When monoclinic CaPb2SnSe4 (P2/m) is calculated with r²SCAN+rVV10, the Se 4p PDOS per atom integrated over occupied states is 4.8 and the barycentre of the filled part of the Se 4p band referenced to the valence band edge Ev is -3.08 eV.
When HfZrTiNi2Pd2As4 (Pm) is calculated with r²SCAN, the Ni 3d PDOS per atom integrated over occupied states is 8.9, the centroid of the occupied Ni 3d PDOS (EF = 0) is -2.23 eV, the Pd 4d PDOS per atom integrated over occupied states is 9.2, the centroid of the occupied Pd 4d PDOS (EF = 0) is -3.73 eV, the As 4s PDOS per atom integrated over occupied states is 1.6 and the centroid of the occupied As 4s PDOS (EF = 0) is -12.18 eV.
When monoclinic AuScAs2O7 (C2) is calculated with r²SCAN, the As 4p PDOS per atom integrated over occupied states is 1.2, the barycentre of the filled part of the As 4p band referenced to the valence band edge Ev is -6.38 eV, the O 2p PDOS per atom integrated over occupied states is 5.0 and the barycentre of the filled part of the O 2p band referenced to the valence band edge Ev is -4.09 eV.
When orthorhombic La3Co2Ge3 (Cmcm) is calculated with r²SCAN, the La 5d PDOS per atom integrated over occupied states is 2.2, the centroid of the occupied La 5d PDOS (EF = 0) is -2.13 eV, the La 4f PDOS per atom integrated over occupied states is 0.2, the centroid of the occupied La 4f PDOS (EF = 0) is -1.49 eV, the Co 3d PDOS per atom integrated over occupied states is 7.7 and the centroid of the occupied Co 3d PDOS (EF = 0) is -2.26 eV.
We ran r²SCAN on orthorhombic Sr3Ir2Ge2 (Pbcm) and found that its Ir 5d PDOS per atom integrated over occupied states is 8.4, its centroid of the occupied Ir 5d PDOS (EF = 0) is -2.27 eV, its Ge 4s PDOS per atom integrated over occupied states is 1.6, its centroid of the occupied Ge 4s PDOS (EF = 0) is -8.71 eV, its Ge 4p PDOS per atom integrated over occupied states is 3.4 and its centroid of the occupied Ge 4p PDOS (EF = 0) is -2.61 eV.
We ran r²SCAN+U on monoclinic Sr2YFe2GaO7 (Cc) and found that its Y 4d PDOS per atom integrated over occupied states is 1.2, its barycentre of the filled part of the Y 4d band referenced to the valence band edge Ev is -4.00 eV, its Fe 3d PDOS per atom integrated over occupied states is 6.2, its barycentre of the filled part of the Fe 3d band referenced to the valence band edge Ev is -3.51 eV, its Ga 4s PDOS per atom integrated over occupied states is 0.5 and its barycentre of the filled part of the Ga 4s band referenced to the valence band edge Ev is -7.34 eV.
We ran r²SCAN+U on orthorhombic MgNiPtO4 (Imma) and found that its Ni 3d PDOS per atom integrated over occupied states is 8.2, its barycentre of the filled part of the Ni 3d band referenced to the valence band edge Ev is -3.04 eV, its Pt 5d PDOS per atom integrated over occupied states is 7.6, its barycentre of the filled part of the Pt 5d band referenced to the valence band edge Ev is -4.36 eV, its O 2p PDOS per atom integrated over occupied states is 5.1 and its barycentre of the filled part of the O 2p band referenced to the valence band edge Ev is -4.27 eV.
We ran r²SCAN+U on monoclinic NaSrCrF6 (P21/c) and found that its Cr 3d PDOS per atom integrated over occupied states is 3.9, its barycentre of the filled part of the Cr 3d band referenced to the valence band edge Ev is -2.05 eV, its F 2p PDOS per atom integrated over occupied states is 5.7 and its barycentre of the filled part of the F 2p band referenced to the valence band edge Ev is -3.56 eV.